Simulation summary

| Crystal | Space group | System | Theory | Remark | Result |
|---|---|---|---|---|---|
| luzonite Ga3AlAs4 | P-43m | interstitial C, an ordered alloy | r2SCAN with HSE06 band edges | a lower state may be missing | 0–0 transition energy for hole capture starting from charge state -1 1.02 eV; E_rel (h⁺ capture at q = -1) 0.33 eV; mean energy of the phonons coupled to hole capture by a centre of charge -1 34 meV; lower-bound Huang-Rhys factor for capture of a hole by the defect with charge -1 9.7; classical barrier height E_b for nonradiative h⁺ capture at q = -1 0.37 eV; FWHM at 300 K of the luminescence from hole capture by a centre of charge -1 0.33 eV |
| reaction Mo(CH2CHCH2)Cp(CO)2* → Mo(CH2CCH2)Cp(CO)2* + H* on Mo(321) precovered with 10.8 H per nm² | - | 1.67 nm² cell | optB88-vdW//rev-vdW-DF2 | the same calculation in rev-vdW-DF2 missed its lab check on clean surfaces' barriers; the barrier may be too low, as DFT didn't follow the whole path; the top lies below the separated reactants or products | saddle-point energy with respect to the gaseous reactant -2.38 eV |
| amorphous In-Zn oxide (In:Zn = 2:1) | - | In atom (bonded to 5 O; 3.67 Å from the defect) at an O vacancy holding one H (charge +1; as H on metal; the missing O was bonded to 2 In and 2 Zn; nearest metals Zn at 1.8 Å, Zn at 2.0 Å, In at 2.1 Å, In at 3.0 Å and In at 3.7 Å) | r2SCAN | not checked against measurements; a learned potential made the glass; includes a lasting rearrangement of the glass; without the cell's charged background, about 0.2 eV higher per unit of positive charge; with the core hole its sign may differ | In 1s binding energy shift without final-state effects, relative to the In average in the defect-free film -0.12 eV; initial-state In 1s core-level binding energy shift relative to the same atom in the defect-free structure -0.03 eV |
| amorphous Ga-Zn oxide (Ga:Zn = 1:1) | - | O atom (of a hydroxyl; neighbours Ga at 1.86 Å (which has 4 O), Zn at 1.95 Å (4 O); H at 0.973 Å; 0.97 Å from the defect) at interstitial H (charge +1; as a hydroxyl; nearest metals Ga at 2.4 Å, Zn at 2.6 Å, Zn at 2.9 Å, Ga at 3.2 Å and Zn at 3.2 Å) | LAK with a full core hole on r2SCAN geometries | such values missed their lab check; a learned potential made the glass; includes a lasting rearrangement of the glass | O K-edge absorption onset shift relative to the same atom without the defect 2.06 eV; centre-of-gravity shift of the O K-edge absorption spectrum with respect to the same atom in the defect-free cell 0.93 eV |
| Si(110) with a monolayer of H (one on each outermost Si atom) | - | etch step (*Si)(*SiH)SiBr2 → the surface without it + SiBr2(g) (SiBr2 leaving; once the site has reacted with 1 HBr), 1.25 nm² cell | r2SCAN+rVV10 | its k-points omit Γ, so the gap may be too wide | E_HOMO (slab, before reaction, vs. vacuum) -5.57 eV; energy of the lowest unoccupied state of the initial slab, referenced to vacuum -3.58 eV; vacuum-referenced energy of the slab's highest occupied state after reaction and desorption of any volatile product -5.33 eV; E_LUMO − E_vac of the slab (after the step, any gaseous product desorbed) -3.47 eV |
| β-Si3N4(0001) covered with NH2 (6.0 nm⁻²) and NH (6.0 nm⁻²) | - | band of the symmetric N-H stretch of NH2 bonded to Hf (one mode per cell) at the reacting site before the step N-Hf(NH2)(NMe2)2* + NH3 → N-Hf(NH2)2(NMe2)* + HNMe2 (earlier: Hf(NMe2)4 binds at N-H and loses NMe2 as HNMe2, then NH3 replaces the grafted group's NMe2 with NH2, releasing HNMe2), 1.5 nm² cell | rev-vdW-DF2 | such values missed their lab check in r2SCAN+rVV10 | ν̃_harm 3370 1/cm |
| oxygen vacancy in amorphous In–Ga–O (In:Ga = 1:5) | - | 180-atom sample no. 3 | HSE06 (relaxed in HSE06) + transition-state theory with r2SCAN prefactors | a learned potential made the glass; not checked against measurements; corrected for the glass's own relaxation | log10 of the Arrhenius prefactor of the diffusivity in cm²/s for charge +2 between 100 and 400 °C -1.3 |
| transition state of the gas-phase abstraction Cu(Me-amd) + CH3 → Cu(CH3NC(CH2)NCH3) + CH4 | - | doublet path; Me-amd: N,N'-dimethylacetamidinate | ωB97X-D3(BJ) | - | magnitude of the imaginary wavenumber 1726 1/cm; overall charge on the first reactant's atoms by Hirshfeld (stockholder) partitioning -0.01 e; sum of atomic spin populations over the first reactant 0.47 |
| a-InGaZnO4 (cooling rate 270 K/ps) | - | O atom (bonded to 3 In and 1 Ga; 2.77 Å from the defect) at an O vacancy with one H 3.6 Å away (charge -1; as H on metal; the missing O was bonded to 2 In and 1 Ga; the metals nearest to the vacant site are Zn at 1.5 Å, In at 1.9 Å, Zn at 2.1 Å, Zn at 2.6 Å and Ga at 3.0 Å) | LAK on r2SCAN geometries | such values missed their lab check; a learned potential made the glass; metals trap two of the electrons, and in HSE06 such forms are almost never as stable as charge +1; includes a lasting rearrangement of the glass | ¹⁷O quadrupolar coupling constant C_Q -1.60 MHz |
| CdF2 surface with (111) orientation | - | reaction Cd* + 2 F* + HI(g) → Cd vacancy + CdFI(g) + HF(g) at a top Cd atom (originally bonded to 7 F), 1.50 nm² cell | rev-vdW-DF2//r2SCAN+rVV10 | r2SCAN+rVV10 missed its lab check on which materials etch | energy of the overall reaction per atom removed 2.58 eV |
| gaseous Sn(NMe2)2 | - | name: bis(dimethylamido)tin | binary-encounter-Bethe (BEB) theory on G0W0 levels//ωB97X-D3(BJ) | not checked against measurements | electron impact energy at maximum σ_ion 68 eV |
| Ge(110) covered by 1 ML F (one per top Ge atom) | - | etch step (*Ge)GeF3 + H(g) → *Ge• + GeHF3(g) (H• breaking the last Ge-Ge back bond; once the site has reacted with 2 F2), 1.36 nm² cell | r2SCAN+rVV10 | other bonds change too | ΔZPE of reaction (separated reactants → separated products) 0.18 eV |
| hexagonal lanthanum oxide | - | point defect Fe_La, net spin 6 μB at charge +3 and 7 μB at charge +2, in a metastable form at charge +3 | DD-r2SCAN | the same atoms are lower as another defect; may be a broken-symmetry spin state; such values missed their lab check | ΔE_rel at q = +3, initial geometry q = +2 1.02 eV; Huang–Rhys factor in charge state +3, starting from the geometry of charge state +2 35; effective mode energy in charge state +3, one-dimensional +3/+2 configuration coordinate 23 meV; ΔE_rel at q = +2, initial geometry q = +3 1.14 eV; Huang–Rhys factor in charge state +2, starting from the geometry of charge state +3 38; effective mode energy in charge state +2, one-dimensional +3/+2 configuration coordinate 25 meV |
| perovskite modification of NaTaO3 | - | (110) film at -2% biaxial strain, space group Pnma | r2SCAN+rVV10 | not checked against measurements | strain energy relative to the unstrained cell 32.1 meV per formula unit; average in-plane normal stress (positive in tension) -5.3 GPa |
| interstitial H in amorphous Ga-Sn oxide (Ga:Sn = 1:1) | - | mean over sites | HSE06 (relaxed in HSE06) + transition-state theory with r2SCAN prefactors | a learned potential made the glass; not checked against measurements | log10 of the intersite proton jump rate in Hz at 100 °C, lowest-barrier hop between O sites, charge state +1 5.2; log10 of the intersite proton jump rate in Hz at 250 °C, lowest-barrier hop between O sites, charge state +1 7.4; log10 of the intersite proton jump rate in Hz at 400 °C, lowest-barrier hop between O sites, charge state +1 8.6 |
| non-crystalline GeO2 | - | reaction Ge-O + HBr → Ge-Br + H-O of one molecule with one Ge-O bond, at one 1.75 Å bond picked as typical, with the attacked Ge bonded to 4 O, and the leaving O to 2 Ge at an angle of 135° to the bond, with the molecule beside it, before it reacts | r2SCAN+rVV10 | a learned potential made the glass | Bader effective charge of the Ge being attacked 2.53 e; Bader charge of the leaving oxygen -1.27 e; Bader charge on the Br atom of the molecule -0.13 e; net atomic charge of the transferred H from Bader analysis 0.17 e |
| Ni at the coincidence-site interface formed by Ru(0001) and 3C-SiC(111) with Si termination | - | one solute atom per 0.76 nm², matched at 4:3 surface cells, rotated by 30°, SiC strained by 1.4% and 1.4% | PBEsol | the same calculation in r2SCAN missed its lab check; an idealized interface, with no sites tried inside the SiC | Rice-Wang change in work of separation per solute atom, solute on the Ru fracture surface (negative if embrittling) 0.13 eV |
| amorphous InGaO_x (In/Ga = 1/2) | - | Ga atom (bonded to 4 O; 3.64 Å from the defect) at an O vacancy holding one H (charge -1; as H on metal; the missing O was bonded to 2 In and 1 Ga; nearest metals Ga at 1.6 Å, In at 2.4 Å, In at 2.5 Å, Ga at 3.2 Å and Ga at 3.4 Å) | LAK on r2SCAN geometries | such values missed their lab check; a learned potential made the glass; metals trap two of the electrons, and in HSE06 such forms are almost never as stable as charge +1; includes a lasting rearrangement of the glass; the sign means little, as η is near 1 | gallium-71 quadrupolar coupling C_Q 13.3 MHz |
| isolated TiO2(101) slab of 6 cation layers cleaved from bulk anatase (I41/amd) | - | 2×1 cell, bare, doped with 2 Sm for Ti and 1 O vacancy per 39 Å² cell, dopants in the second cation layer | one-shot HSE06 on r2SCAN+rVV10 orbitals and geometries | not checked against measurements | solution energy (taking up bixbyite Sm2O3 and giving off rutile TiO2) 0.768 eV per Sm |
| clean (110) surface of GaAs | - | surface As atom (bonded to H and 3 Ga; 0.3 Å below the adsorbate-free surface's top heavy atom) beside the adsorbed product of the step NH3 → NH2* + H* (NH3 dissociates at a bond to H), coverage 0.74 per nm² | r2SCAN ΔSCF on r2SCAN+rVV10 geometries | its lab check passed, but had no case like this; its calibration, in a metal, may not carry over; the product may have lower forms | As 3d5/2 core-level binding energy (CLBE, from the surface's pre-adsorption vacuum level, aligned to one measured peak) 46.30 eV |
| amorphous HfO2/amorphous In3GaZn2O8 heterostructure | - | Hf atom (bonded to 6 O at 2.00 to 2.27 Å; 3.1 Å from the defect's centre; 4.4 Å into the amorphous HfO2 from the interface) at an O vacancy (charge +2; 5.5 Å into the amorphous HfO2 from the interface) in a stack | PBEsol ΔSCF on HSE06 geometries | atoms' shifts narrowly missed their lab check; one small model of the interface; includes a wider rearrangement of the stack; atoms move off their sites; the frozen core made Hf's shifts 21% too large in test molecules | Hf 4f final-state shift, referenced to the mean peak position in the interior of the pristine amorphous HfO2 0.01 eV |
| θ-alumina | - | S hopping between interstitial positions, path: the lowest for long-range travel along one line, charge -2 | PBEsol | not checked against measurements | lowest principal value of the elastic dipole difference, saddle point minus orientation-averaged ground state (positive = expansive) -14.1 eV; intermediate principal value of the saddle-point elastic dipole tensor relative to the orientation-averaged ground state (positive = expansive) -0.6 eV; ΔP_max, largest principal elastic dipole of the transition state after subtracting the orientation-averaged ground-state dipole (positive for dilatation of the crystal) 16.4 eV |
| ordered Hf0.5Zr0.5O2 | Pc, No. 7 | Al_Hf-H_i associate, polar orthorhombic phase, Hf and Zr in alternate (001) planes, charge +1, spin 1/2, about C1 symmetry, nucleus: Zr with 7 O at 2.04 to 2.29 Å, 2.28 Å from the atom with the most spin | r2SCAN on HSE06 geometries | a lower, rearranged state exists | C_Q(⁹¹Zr) -32.8 MHz; site spin magnetisation (Voronoi-cell integration) -0.009 electrons |
| hexagonal boron nitride | - | N_B-H_i associate, at the measured lattice, charge 0, spin 1/2, about Cs symmetry, nucleus: N with 1 H at 1.00 Å and 2 B at 1.42 Å, 2.41 Å from the atom with the most spin | r2SCAN on HSE06 geometries | in a test radical the isotropic part was over 25% off the all-electron value | ¹⁴N isotropic hyperfine coupling constant 2.19 MHz; ¹⁴N dipolar HFCC A_dip (A∥ = A_iso + 2A_dip) 1.86 MHz |
| an Al vacancy near the interface of Si3N4 on the polar faces of Al0.25Ga0.75N | - | 1.4 Å into the Al0.25Ga0.75N from interface 2, the N face, (000-1), of Al0.25Ga0.75N against Si3N4, at a site bonded to 4 N | HSE06 | one site in one model; includes a wider rearrangement of the stack; this method missed its lab check; includes rebonding | configuration-coordinate difference ΔQ between the +3 and +1 charge states 15.6 amu^½ Å |
| non-crystalline In–Ga–Zn oxide with [In]:[Ga]:[Zn] = 3:2:1 | - | O atom (bonded to 3 In; 3.71 Å from the defect) at an O vacancy (charge 0; the missing O was bonded to 2 In, 1 Ga and 1 Zn; nearest metals Zn at 1.5 Å, Ga at 1.7 Å, In at 2.2 Å, In at 2.7 Å and In at 3.2 Å) | r2SCAN | not checked against measurements; a learned potential made the glass; with the core hole its sign may differ | O 1s binding energy shift without final-state effects, relative to the O average in the defect-free film 0.05 eV; initial-state O 1s core-level binding energy shift relative to the same atom in the defect-free structure 0.10 eV |
| hydroxylated wurtzite ZnO(0001) with 5.6 bridging OH/nm² | - | reaction O-InEt2* + H2O → O-InEt(OH)* + C2H6 (co-reactant's ligand exchange; following O-H* + InEt3 → O-InEt2* + C2H6; the grafted In is bonded to one O and one OH of the surface), 1.08 nm² cell | RPBE//r2SCAN+rVV10 | r2SCAN+rVV10 missed its lab check on barriers; a higher saddle may lie on the way; the barrier may be largely the molecule's release from another site; the polar slab has an unscreened field; the saddle covers only a later part of the step | barrier height referenced to the adsorbed state 1.43 eV; E_TS relative to separated reactants 0.64 eV |
| protonolysis reaction Al(CH3)2Cl(g) + PH3(g) → Al(CH3)(PH2)Cl(g) + CH4(g) | - | - | transition-state theory with Eckart tunneling on PBE0-D3(BJ)//ωB97X-D3(BJ) | the same calculation in ωB97M-V missed its lab check on rates | log10 k at 100 °C (high-pressure limit, k in cm³ molecule⁻¹ s⁻¹) -24.1; log10 k at 200 °C (high-pressure limit, k in cm³ molecule⁻¹ s⁻¹) -21.9; log10 k at 300 °C (high-pressure limit, k in cm³ molecule⁻¹ s⁻¹) -20.4; log10 k at 400 °C (high-pressure limit, k in cm³ molecule⁻¹ s⁻¹) -19.3 |
| amorphous In-Ga-Zn oxide (In:Ga:Zn = 2:3:1) | - | O atom (bonded to 2 In and 2 Ga; 3.19 Å from the defect) at an O vacancy (charge +2; the missing O was bonded to 2 In and 1 Ga; nearest metals In at 2.1 Å, In at 2.4 Å, Ga at 2.8 Å, Ga at 3.1 Å and Zn at 3.3 Å) | HSE06 on r2SCAN geometries | such values missed their lab check; a learned potential made the glass; includes a lasting rearrangement of the glass | ¹⁷O quadrupolar coupling constant C_Q 4.23 MHz |
| the gas-phase ion-pair formation e⁻ + Mo(PMe3)2 → Mo(PMe3)⁻ (as loosely held pieces) + PMe3⁺ + e⁻ | - | - | r2SCAN-D4//ωB97X-D3(BJ) | not checked against measurements | thermochemical threshold E_th(0 K) 8.15 eV |
| Sn_1 on Mg(0001) | - | - | transition-state theory on r2SCAN+rVV10 | this method missed its lab check on barriers; the prefactor is assumed, and may be tenfold off; only a scale, as the barrier is under 3 kT | rate constant k_hop(25 °C) per path, easiest direction 1.1e+12 s⁻¹; rate constant k_hop(100 °C) per path, easiest direction 2e+12 s⁻¹; rate constant k_hop(250 °C) per path, easiest direction 4.1e+12 s⁻¹; rate constant k_hop(400 °C) per path, easiest direction 6.6e+12 s⁻¹ |
| ZnF2(110) with one added ZnF2 unit | - | ligand transfer F* + TiCl4 → Cl* + TiFCl3, which hands Cl to the added Zn atom (originally bonded to 5 F), 1.65 nm² cell | ωB97M-V//r2SCAN+rVV10 | not checked against measurements; the product has a lower form | reaction energy at infinite separation of both reactants and products -0.32 eV; E_des of the gaseous product 0.97 eV |